First-principles data

| Crystal | Symmetry | Theory | Atomic volume [Å³/atom] |
|---|---|---|---|
| ZrNbMn | Imma | DFT (r2SCAN) | 18 |
| Ca3La2Ir3O14 | C2/m | DFT (r2SCAN) | 13 |
| SrBi2PdO6 | R3 | DFT (r2SCAN) | 15 |
| MnTiVW | F4̄3m, #216 | DFT (r2SCAN) | 14 |
| Nb3Ru4Al | P4/mmm | DFT (r2SCAN) | 15 |
| CClGd | C2/m, #12 | r2SCAN+rVV10 | 20 |
| BaIn₄Sn₂ | Cmmm, #65 | DFT (r2SCAN) | 31 |
| GeO₆SbSc | P4₂nm, #102 | DFT (r2SCAN) | 11 |
| NaPSn | P6₃mc, #186 | r2SCAN+rVV10 | 25 |
| Rh₆Sb₄Y | P6̄m2, #187 | DFT (r2SCAN) | 18 |
| GaPY₂ | Cmcm, #63 | DFT (r2SCAN) | 24 |
| Au₂Na₆Pd | R3̄m, #166 | DFT (r2SCAN) | 24 |
| AgBr₇Cs₂ | I4/mmm, #139 | r2SCAN+rVV10 | 34 |
| VZn2Ga | P4/mmm | DFT (r2SCAN) | 14 |
| GaNi₈Sb₂ | C2/m, #12 | DFT (r2SCAN) | 13 |
| K₃O₆PmTm₂ | C2/m, #12 | DFT (r2SCAN) | 16 |
| Ba₄CuInS₆ | P2₁/c, #14 | r2SCAN+rVV10 | 27 |
| Ba₂HfTe₅Zn | Cmc2₁, #36 | r2SCAN+rVV10 | 34 |
| F₅Pd₂Tl | Imma, #74 | DFT (r2SCAN) | 16 |
| CuLi₂Pa₂S₆ | C2/m, #12 | DFT (r2SCAN) | 22 |
| Br₆GdPu | C2, #5 | r2SCAN+rVV10 | 36 |
| Na3Li2TlI6 | C2/m | r2SCAN+rVV10 | 33 |
| AgSe₈Y₅ | F4̄3m, #216 | r2SCAN+rVV10 | 29 |
| Co3Ni3Si2 | R3m | DFT (r2SCAN) | 11 |